DFT results

crystal; system; method; remark; electromechanical coupling kt² [%]
wurtzite Al0.75Sc0.25N with Ga on 8.33% of the cation sites; (0001) film at -2% biaxial strain, one quasi-random Al32Sc12Ga4N48 cell; r2SCAN+rVV10; this method missed its lab check; 7.4
w-Al0.75Sc0.25N:Ga with Ga at 16.7% of cation sites; (0001) film, +2% epitaxial strain, one Al28Sc12Ga8N48 SQS supercell; DFT (r2SCAN); the same calculation in r2SCAN+rVV10 missed its lab check; 19.9
(Mg, Hf)-codoped w-AlN with Mg on 8.33% and Hf on 8.33% of cation sites; (0001) film, -2% epitaxial strain, one Al40Mg4Hf4N48 SQS supercell; DFT (PBEsol); the same calculation in r2SCAN+rVV10 missed its lab check; 6.9
(Ca, Sn)-codoped w-AlN with Ca on 4.17% and Sn on 4.17% of cation sites; zero stress, one Al44Ca2Sn2N48 special quasirandom structure (SQS); hybrid DFT (HSE06); the same calculation in r2SCAN+rVV10 missed its lab check; 7.6
wurtzite AlN with Y on 4.17% of the cation sites; stress-free, one quasi-random Al46Y2N48 cell; DFT (LDA); the same calculation in r2SCAN+rVV10 missed its lab check; 9.0
w-Zn0.67Mg0.33O with 2.08% S on the anion sublattice; zero stress, one Zn32Mg16O47S special quasirandom structure (SQS); hybrid DFT (HSE06); not checked against measurements; 11.0
GaN in the wurtzite structure; unstrained; r2SCAN+rVV10; not checked against measurements; 1.6
gallium-doped wurtzite Zn0.67Mg0.33O (12.5% of the cation sites) with 6.25% compensating cation vacancies; zero stress, one Zn23Mg16Ga6O48 special quasirandom structure (SQS); r2SCAN+rVV10; not checked against measurements; 21.7
w-AlN:Gd with Gd at 8.33% of cation sites; (0001) film, -2% epitaxial strain, one Al44Gd4N48 SQS supercell; r2SCAN+rVV10; this method missed its lab check; 4.3
w-AlN:(Ti,C) with Ti substituting 2.08% of cations and C substituting 2.08% of anions; zero stress, one Al47TiCN47 special quasirandom structure (SQS); DFT (r2SCAN); the same calculation in r2SCAN+rVV10 missed its lab check; 6.5
w-GaN:Lu with Lu at 33.3% of cation sites; zero stress, one Ga32Lu16N48 special quasirandom structure (SQS); DFT (LDA); not checked against measurements; 10.8
w-ZnO:Be with Be at 4.17% of cation sites; zero stress, one Zn46Be2O48 special quasirandom structure (SQS); r2SCAN+rVV10; not checked against measurements; 8.1
w-Al0.67Sc0.33N:In with In at 4.17% of cation sites; zero stress, one Al30Sc16In2N48 special quasirandom structure (SQS); DFT (LDA); the same calculation in r2SCAN+rVV10 missed its lab check; 25.4
wurtzite AlN with Ca on 16.7% of the cation sites and Zr on 16.7% of the cation sites; (0001) film at 0% biaxial strain, one quasi-random Al32Ca8Zr8N48 cell; DFT (r2SCAN); the same calculation in r2SCAN+rVV10 missed its lab check; 9.4
wurtzite GaN with Ca on 4.17% of the cation sites and Ti on 4.17% of the cation sites; stress-free, one quasi-random Ga44Ca2Ti2N48 cell; r2SCAN+rVV10; not checked against measurements; 2.1
wurtzite Al0.75Sc0.25N with 12.5% Mg on the cation sublattice compensated by V_N on 4.17% of N sites; zero stress, one Al30Sc12Mg6N46 special quasirandom structure (SQS); DFT (r2SCAN); the same calculation in r2SCAN+rVV10 missed its lab check; 21.5
wurtzite GaN with Y on 8.33% of the cation sites; (0001) film at +3% biaxial strain, one quasi-random Ga44Y4N48 cell; DFT (PBEsol); not checked against measurements; 7.0
w-AlN:Lu with Lu at 8.33% of cation sites; (0001) film, +1% epitaxial strain, one Al44Lu4N48 SQS supercell; r2SCAN+rVV10; this method missed its lab check; 11.8
(Ca, Hf)-codoped w-AlN with Ca on 16.7% and Hf on 16.7% of cation sites; zero stress, one Al32Ca8Hf8N48 special quasirandom structure (SQS); hybrid DFT (HSE06); the same calculation in r2SCAN+rVV10 missed its lab check; 8.8
w-Al0.75Sc0.25N:La with La at 12.5% of cation sites; zero stress, one Al30Sc12La6N48 special quasirandom structure (SQS); DFT (r2SCAN); the same calculation in r2SCAN+rVV10 missed its lab check; 13.1
w-AlN:Y with Y at 8.33% of cation sites; (0001) film, -2% epitaxial strain, one Al44Y4N48 SQS supercell; r2SCAN+rVV10; this method missed its lab check; 5.1
wurtzite Zn0.67Mg0.33O with Y on 8.33% of the cation sites and compensating vacancies on 4.17% of the cation sites; stress-free, one quasi-random Zn26Mg16Y4O48 cell; hybrid DFT (HSE06); not checked against measurements; 11.3
wurtzite AlN with Zn on 6.25% of the cation sites and Mo on 2.08% of the cation sites; stress-free, one quasi-random Al44Zn3MoN48 cell; DFT (LDA); the same calculation in r2SCAN+rVV10 missed its lab check; 8.4
(Li, Ti)-codoped w-AlN with Li on 2.08% and Ti on 4.17% of cation sites; zero stress, one Al45Ti2LiN48 special quasirandom structure (SQS); hybrid DFT (HSE06); the same calculation in r2SCAN+rVV10 missed its lab check; 8.2
zirconium-doped wurtzite AlN (18.8% of the cation sites) with 6.25% compensating cation vacancies; zero stress, one Al36Zr9N48 special quasirandom structure (SQS); DFT (PBEsol); the same calculation in r2SCAN+rVV10 missed its lab check; 11.3
wurtzite ZnO with Mg on 16.7% of the cation sites; (0001) film at +1% biaxial strain, one quasi-random Zn40Mg8O48 cell; DFT (r2SCAN); not checked against measurements; 12.5
w-AlN:La with La at 16.7% of cation sites; (0001) film, 0% epitaxial strain, one Al40La8N48 SQS supercell; DFT (PBEsol); the same calculation in r2SCAN+rVV10 missed its lab check; 4.7
wurtzite GaN with Li on 12.5% of the cation sites and Si on 25% of the cation sites; stress-free, one quasi-random Ga30Si12Li6N48 cell; DFT (LDA); not checked against measurements; 2.0
(Sr, Ge)-codoped w-GaN with Sr on 8.33% and Ge on 8.33% of cation sites; zero stress, one Ga40Sr4Ge4N48 special quasirandom structure (SQS); r2SCAN+rVV10; not checked against measurements; 1.8
(Mg, Hf)-codoped w-Al0.75Sc0.25N with Mg on 8.33% and Hf on 8.33% of cation sites; zero stress, one Al28Sc12Hf4Mg4N48 special quasirandom structure (SQS); hybrid DFT (HSE06); the same calculation in r2SCAN+rVV10 missed its lab check; 25.1
wurtzite AlN with Ca on 12.5% of the cation sites and Si on 12.5% of the cation sites; stress-free, one quasi-random Al36Ca6Si6N48 cell; DFT (LDA); the same calculation in r2SCAN+rVV10 missed its lab check; 8.1
w-AlN:Nd with Nd at 16.7% of cation sites; zero stress, one Al40Nd8N48 special quasirandom structure (SQS); DFT (PBEsol); the same calculation in r2SCAN+rVV10 missed its lab check; 6.3